Task: estimate the DFT-r2SCAN result for B5 Ir2 Rh1 W2 in Imm2.
Answer: B 2p orbital occupancy per atom 2.5 and boron 2p band centre (filled states only, Fermi level at zero) -5.37 eV

Task: estimate the DFT-r2SCAN result for Ca2 O6 Sb1 Sc1 in P21/c.
Answer: linear pressure coefficient of Eg 42.4 meV/GPa, computed bandgap volume deformation potential αV -6.93 eV, computed rate of change of the minimum vertical gap with the natural logarithm of volume -7.61 eV and K 163 GPa

Q: What does DFT-r2SCAN give for Co1 Rh1 V6 in Pm-3?
A: The C11 is 428 GPa, the C12 is 119 GPa and the C44 is 94.0 GPa.

Task: estimate the DFT-r2SCAN result for Cu1 Ge4 Ni1 Sr2 in Amm2.
Answer: σ_abs/V for a small spherical nanoparticle in water at λ = 400–700 nm 19 μm²/μm³ and σ_abs/V for a small spherical nanoparticle in water at λ = 700–1350 nm 8.9 μm²/μm³